Simulation summary

Compound  Symmetry  Method  Ratio of absorption cross-section to particle volume for a small sphere suspended in water at wavelengths of 400 to 700 nm [μm²/μm³]  Ratio of absorption cross-section to particle volume for a small sphere suspended in water at wavelengths of 700 to 1350 nm [μm²/μm³]
BaZnSi  P-6m2  DFT-r2SCAN  13  4.6
ScMn2B2  I4/mmm, #139  DFT-r2SCAN  11  4.8
Ag2Ga3  P-3m1, #164  DFT-r2SCAN  11  2.2
CrS2  Fd-3m  DFT-r2SCAN  12  15
Y2Co2In  Immm, #71  DFT-r2SCAN  18  5.4
Y4RuPt  C2/c, #15  DFT-r2SCAN  17  6.6
Hf2Ni3Zn  P4mm  DFT-r2SCAN  8.8  5.2
ScNi2In  P63/mmc, #194  DFT-r2SCAN  18  6.4
Ca2PdSi2  P4/mbm, #127  DFT-r2SCAN  15  3.6
Rh3BSb  P-1, #2  DFT-r2SCAN  15  4.3
ScTi2N3  Immm  DFT-r2SCAN  34  4.6
Ca2La6CoRu  Fm-3m, #225  DFT-r2SCAN  20  6.6
Sr4NTe2  I4/mmm  r²SCAN+rVV10  5.2  22
La3Ru2Ge7  Cmmm, #65  DFT-r2SCAN  15  5.9
Sc6MgSb2  P-62m, #189  DFT-r2SCAN  19  6.9
NiRh4  Immm, #71  DFT-r2SCAN  7.1  1.5
ScCu2Si2  I4/mmm, #139  DFT-r2SCAN  15  6.0
Zr5Al4  P63/mcm  DFT-r2SCAN  15  5.3
Y4AgZn3  P4/mmm, #123  DFT-r2SCAN  19  7.3
YSnS  P4/nmm, #129  DFT-r2SCAN  19  6.3
SrRuOsP2  I-4m2, #119  DFT-r2SCAN  16  6.7
Y3ScC2Te2  P3m1, #156  DFT-r2SCAN  13  3.6
Sn2Sb2Te5  P-3m1, #164  r²SCAN+rVV10  9.4  2.4
MgHf2Al3  P63/mmc  DFT-r2SCAN  12  4.1